Simulation summary

Formula & Case & Method & Remark & Result \\
\hline
one O atom on free-standing monolayer 1H-MoS2 with O in place of one S of the upper face & at the transition state for passing through & HSE06-D3(BJ) on r²SCAN+rVV10 geometries & bonds of the sheet break open; changing places with one of the sheet's atoms may be far easier & calculated gap between the filled and empty levels at Γ (in a periodic sheet of 81 atoms) 1.20 eV \\
single Cl₂ molecule on freestanding monolayer h-BN with a pore formed by removing one N atom and its three neighbors and replacing the 6 edge atoms with O & in its well within the opening & HSE06-D3(BJ) on r²SCAN+rVV10 geometries & - & calculated gap between the filled and empty levels at Γ (in a periodic sheet of 68 atoms) 4.44 eV \\
one He atom on free-standing monolayer 1T-HfS2 with one S vacancy in the upper face & at the transition state for passing through & r²SCAN+rVV10 & - & calculated gap between the filled and empty levels at Γ (in a periodic sheet of 47 atoms) 0.17 eV \\
one Ne atom on free-standing pristine monolayer 1H-WS2 & in its well within the opening & HSE06-D3(BJ) on r²SCAN+rVV10 geometries & - & calculated gap between the filled and empty levels at Γ (in a periodic sheet of 81 atoms) 1.36 eV \\